Calculated properties

| compound | symmetry | case | method | result |
|---|---|---|---|---|
| bromine(I) chloride | Cmcm, #63 | +1% equibiaxial strain in (100) | PBE0 | computed band gap 3.89 eV |
| Sc2CoIn | P4/mmm, #123 | -0.5% equibiaxial strain in (100) | PBEsol+DMFT | highest long-lived on-site d-electron moment in the paramagnetic (PM) phase 0.588 μB; maximum equal-time d-shell moment 1.521 μB; mass enhancement m*/m 1.754 |